First-principles data

Compound & Space group & lab value & Method & Result \\
\hline
KVBr3 & P63/mmc & - & r2SCAN+rVV10 & density 3.85 g/cc; signed distance to the hull of all other phases (positive above) 8 meV per atom; atomisation energy per atom 3.62 eV/atom \\
Cu3PdTe2I3 & P3m1 & - & r2SCAN+rVV10 & density 6.46 g/cc; signed distance to the hull of all other phases (positive above) 77 meV per atom; atomisation energy per atom 3.08 eV/atom \\
defect chalcopyrite ZnGa2Se4 & I-4 & density = 5.21 g/cm³ (defect chalcopyrite, structure assignment uncertain) & PBE & density 4.93 g/cc; signed distance to the hull of all other phases (positive above) -24 meV per atom; atomisation energy per atom 3.05 eV/atom \\
K4PdSn4 & C2/c & - & PBE & density 3.74 g/cc; signed distance to the hull of all other phases (positive above) -29 meV per atom; atomisation energy per atom 2.56 eV/atom \\
Pb2FeNbO6 & Amm2 & PbNb0.5Fe0.5O3 (alloy, rhombohedral perovskite, R3m): density = 8.47 g/cm³ (ceramic, 298 K, X-ray density, X-ray diffraction) & r2SCAN+U & density 8.06 g/cc; signed distance to the hull of all other phases (positive above) 26 meV per atom \\
LuRhO$_3$ perovskite & - & - & r2SCAN & density 9.79 g/cc; signed distance to the hull of all other phases (positive above) -32 meV per atom; atomisation energy per atom 6.07 eV/atom \\
TiV2Co3B3 & Amm2 & - & r2SCAN & density 6.84 g/cc; atomisation energy per atom 5.80 eV/atom; density of states at the Fermi level 0.161 per eV per atom \\
rhombohedral thallium ruthenium fluoride TlRuF$_6$ & No. 148 & - & r2SCAN & density 5.60 g/cc; signed distance to the hull of all other phases (positive above) -64 meV per atom; atomisation energy per atom 3.79 eV/atom \\
triclinic K$_2$AgBSe$_4$ & No. 2 & - & r2SCAN+rVV10 & density 3.98 g/cc; atomisation energy per atom 3.45 eV/atom \\
rhombohedral manganese technetium oxide MnTcO$_3$ & No. 148 & - & r2SCAN+U & density 5.89 g/cc \\
monoclinic Gd$_2$MgSiO$_6$ & No. 14 & - & r2SCAN & density 7.30 g/cc; signed distance to the hull of all other phases (positive above) 53 meV per atom; atomisation energy per atom 6.54 eV/atom \\
cubic KPb$_3$ intermetallic & No. 221 & - & r2SCAN & density 8.61 g/cc; signed distance to the hull of all other phases (positive above) 103 meV per atom; atomisation energy per atom 2.45 eV/atom; density of states at the Fermi level 0.75 per eV per atom \\
cubic tantalum rhenium osmium silicide TaReOsSi & No. 216 & - & r2SCAN & density 16.73 g/cc; signed distance to the hull of all other phases (positive above) 107 meV per atom; atomisation energy per atom 7.43 eV/atom; density of states at the Fermi level 0.08 per eV per atom \\
tetragonal rubidium gold chloride RbAuCl$_2$ & No. 123 & - & r2SCAN+rVV10 & density 4.52 g/cc; atomisation energy per atom 3.09 eV/atom \\
BaRuSi & P4/nmm & - & r2SCAN & density 4.98 g/cc; signed distance to the hull of all other phases (positive above) -30 meV per atom; atomisation energy per atom 4.96 eV/atom; density of states at the Fermi level 0.56 per eV per atom \\
tetragonal magnesium vanadium manganese hydride MgVMnH$_6$ & No. 129 & - & r2SCAN & density 3.70 g/cc; signed distance to the hull of all other phases (positive above) 67 meV per atom; atomisation energy per atom 2.78 eV/atom; density of states at the Fermi level 0.29 per eV per atom \\